DFT results

r2SCAN+rVV10 predicts that InSb2Te (space group P4/mmm) has a net spin moment of 0.00 Bohr magnetons per atom.

DFT-r2SCAN gives CrMn4Co10Ga5 (space group R-3m) (remark: the magnetic order is undecided) a net spin moment of 0.00 Bohr magnetons per atom.

r2SCAN+rVV10 predicts that CaPdBi (space group Pnma) has a net spin moment of 0.00 Bohr magnetons per atom.

DFT-r2SCAN predicts that CuMoO4-III (space group P-1) has a net spin moment of 0.00 Bohr magnetons per atom.

r2SCAN+U gives Bi2CdMnO6 (space group C2/c) (remark: the magnetic order is undecided) a net spin moment of 0.30 Bohr magnetons per atom.

r2SCAN+rVV10 gives NaZn(OH)3 (space group P4_2bc) a net spin moment of 0.00 Bohr magnetons per atom.

DFT-r2SCAN predicts that Hf5Bi4 (space group P6_3/mcm) has a net spin moment of 0.00 Bohr magnetons per atom.

r2SCAN+rVV10 predicts that BaAu2GeSe4 (space group C222_1) has a net spin moment of 0.00 Bohr magnetons per atom.

HSE06+D3 predicts that Ga2S3 (space group P-3m1) has a net spin moment of 0.00 Bohr magnetons per atom.

r2SCANh gives Ag2HgSiTe2Se2 (space group C2) a net spin moment of 0.00 Bohr magnetons per atom.

r2SCAN+rVV10 gives Cu2CdGeSe3S (space group Cm) a net spin moment of 0.00 Bohr magnetons per atom.

r2SCAN+U gives BaMn3Ti18O38 (space group R-3) (remark: the magnetic order is undecided) a net spin moment of 0.18 Bohr magnetons per atom.

r2SCAN+rVV10 gives CaB2C6 (space group Fmm2) a net spin moment of 0.00 Bohr magnetons per atom.

DFT-r2SCAN predicts that VCo2Ni (space group R-3m) has a net spin moment of 0.28 Bohr magnetons per atom.

HSE06+D3 gives β-V2O5 a net spin moment of 0.00 Bohr magnetons per atom.

DFT-r2SCAN predicts that Ca3La (space group P4/nmm) (remark: the magnetic order is undecided) has a net spin moment of 0.03 Bohr magnetons per atom.

DFT-HSE06 gives corundum-type Mg4Ta2O9 (space group P-3c1) a net spin moment of 0.00 Bohr magnetons per atom.

r2SCAN+rVV10 predicts that In4SbTe3 (space group Pm-3m) has a net spin moment of 0.00 Bohr magnetons per atom.

DFT-r2SCAN predicts that Nb4NiGe (space group I422) has a net spin moment of 0.00 Bohr magnetons per atom.

DFT-r2SCAN predicts that Sc4GaS3 (space group I4/mmm) has a net spin moment of 0.00 Bohr magnetons per atom.

r2SCAN+rVV10 gives KBO2 (space group R-3c) a net spin moment of 0.00 Bohr magnetons per atom.

DFT-HSE06 gives Ba3SrNb2O9 (space group P6_3/m) a net spin moment of 0.00 Bohr magnetons per atom.

DFT-r2SCAN predicts that spinel CdIn2O4 (space group Fd-3m) has a net spin moment of 0.00 Bohr magnetons per atom.

DFT-r2SCAN gives TiRhAs (space group Pnma) a net spin moment of 0.00 Bohr magnetons per atom.

DFT-r2SCAN gives Y2Zn3 (space group Immm) a net spin moment of 0.00 Bohr magnetons per atom.

r2SCAN+rVV10 predicts that Y5Bi4Te (space group I4/m) has a net spin moment of 0.00 Bohr magnetons per atom.

DFT-r2SCAN predicts that Ca3Ag2Ge (space group P-3m1) has a net spin moment of 0.00 Bohr magnetons per atom.

r2SCAN+rVV10 gives Ag2HgSe2 (space group C2/m) a net spin moment of 0.00 Bohr magnetons per atom.

HSEsol predicts that BiInTe (space group Pnma) has a net spin moment of 0.00 Bohr magnetons per atom.

r2SCAN+rVV10 predicts that NaCu4Sb2 (space group R-3m) has a net spin moment of 0.00 Bohr magnetons per atom.

DFT-r2SCAN gives La4SnTe3 (space group Cmmm) a net spin moment of 0.00 Bohr magnetons per atom.

DFT-r2SCAN predicts that MoAs (space group P-6m2) has a net spin moment of 0.00 Bohr magnetons per atom.